{"formula": "Na2ScSbSe2S2", "sg": "P2/m", "xc": "WC", "mixing enthalpy with respect to P2/m Na2ScSbSe4 and P2/m Na2ScSbS4 [meV per atom]": 14.78}